Calculated properties

| Crystal | Symmetry | Case | Theory | Remark | Magnetic moment per atom [μ_B/atom] | expt. |
|---|---|---|---|---|---|---|
| tetragonal CrFe2Co | I-4m2 | - | vdW-DF2 | - | 0.1 | - |
| tetragonal Mn4Al2InGa | P4/mmm | 1/1 SL | PBEsol+SOC | - | 1.2 | - |
| cubic triiron silicide (Fe3Si) | Pm-3n | - | hybrid DFT (HSE06) | - | 2.1 | Fe3Si (D0_3 (AlFe3 type), Fm-3m): saturation moment per atom = 1.21 μB (6.5 K) |
| MnSeTe | - | nanosheet | r2SCAN+rVV10 | - | 1.0 | - |
| CsNiS2 | R-3m | - | DFT (r2SCAN) | - | 0.2 | - |
| trigonal Fe2In | P-3m1 | - | hybrid DFT (HSE06) | - | 1.8 | - |
| Fe4CoIr7 | Cmmm | - | BEEF-vdW | not the ground state | 0.8 | - |
| trigonal Ni2Au | P-3m1 | - | DFT (LDA) | - | 0.4 | - |
| rhombohedral CsGdS2 | R-3m | - | DFT-PBEsol | - | 1.8 | - |
| wolframite-type manganese tungstate | - | - | DFT-PBEsol | not the ground state | 0.8 | - |
| cubic Cu3FeSe4 | P-43m | - | DFT-PBEsol | - | 0.4 | - |
| zircon-type gadolinium arsenate | - | - | DFT-PBEsol | - | 1.2 | - |
| orthorhombic W2Co5Ir5 | Pmma | 2/2 SL | DFT (r2SCAN) | - | 0.6 | - |
| orthorhombic WPtRhCo | Pma2 | 2/2 SL | DFT (r2SCAN) | - | 0.3 | - |
| tetragonal Eu4Bi2O | I4/mmm | - | DFT-PBEsol | - | 4.0 | - |
| tetragonal Co4Mn2GaSi | P4/mmm | 1/1 SL | DFT (LDA) | - | 1.1 | - |